{"compound": "Sr3P2O", "space_group": "P4/mbm", "method": "r2SCAN+rVV10", "density ρ [g/cc]": 4.20, "signed distance to the hull of all other phases (positive above) [meV/atom]": 19, "atomization energy per atom [eV per atom]": 4.46}
{"compound": "Cd2Ca3As2Se2", "space_group": "R-3m", "method": "r²SCAN", "density ρ [g/cc]": 4.78, "signed distance to the hull of all other phases (positive above) [meV/atom]": 11, "atomization energy per atom [eV per atom]": 3.57}
{"compound": "KMo6S8", "space_group": "R-3", "method": "r²SCAN", "density ρ [g/cc]": 4.89, "signed distance to the hull of all other phases (positive above) [meV/atom]": 29, "atomization energy per atom [eV per atom]": 4.79, "N(E_F) [per eV per atom]": 0.52}
{"compound": "RbGeI2Cl", "space_group": "Cm", "method": "r2SCAN+rVV10", "density ρ [g/cc]": 4.00, "signed distance to the hull of all other phases (positive above) [meV/atom]": 36, "atomization energy per atom [eV per atom]": 2.90}
{"compound": "Al7Fe9Nb8", "space_group": "R-3m", "method": "r²SCAN", "density ρ [g/cc]": 6.86, "atomization energy per atom [eV per atom]": 5.21, "N(E_F) [per eV per atom]": 0.73}
{"compound": "IrPt3Cu8Te7I8", "space_group": "Cm", "method": "r²SCAN", "density ρ [g/cc]": 6.88, "signed distance to the hull of all other phases (positive above) [meV/atom]": 87, "atomization energy per atom [eV per atom]": 3.23, "N(E_F) [per eV per atom]": 0.12}
{"compound": "Zr2ScKN4", "space_group": "R-3m", "method": "GGA-PBEsol", "density ρ [g/cc]": 5.07, "signed distance to the hull of all other phases (positive above) [meV/atom]": -12}
{"compound": "Ba3Tb6O13", "space_group": "P2_1/m", "system": "nonmagnetic calculation", "method": "r²SCAN", "density ρ [g/cc]": 7.50}